Calculated properties

crystal & space group & functional & position of the strongest infrared absorption band [cm^-1] & integrated IR intensity (strongest peak) [km/mol] & total IR intensity [km/mol] & largest ω$_{LO}$ among the polar modes [cm^-1] \\
\hline
KMgSb & P4/nmm & r2SCAN+rVV10 and r2SCAN & 197 & 422 & 581 & 274 \\
LaZr$_{2}$F$_{11}$ & Ibam & DFT-r2SCAN & 464 & 1480 & 6374 & 643 \\
HgP$_{2}$ & P6$_{3}$/mmc & r2SCAN+rVV10 and r2SCAN & 57 & 3.93 & 5.95 & 59 \\
HgSO4 & Pmn21 & DFT-r2SCAN & 997 & 1511 & 4296 & 1188 \\
BaAu$_{2}$GeS$_{4}$ & I222 & r2SCAN+rVV10 and r2SCAN & 368 & 325 & 1526 & 388 \\
BiMn(BO$_{3}$)$_{2}$ & P$\bar{1}$ & r2SCAN+U and HSE06 & 1160 & 3283 & 10869 & 1386 \\
BaYAuSe2S & Cmcm & r2SCAN+rVV10 and r2SCAN & 147 & 433 & 1766 & 261 \\
AgCrHfS$_{4}$ & Imma & r2SCAN and HSE06 & 155 & 472 & 2877 & 368 \\